Simulation summary

VCu2Zn [P4/mmm] by SCAN -> volume 12.2 A^3/atom
Mg2BiN3 [Cmc21] by DFT-r2SCAN -> volume 14.4 A^3/atom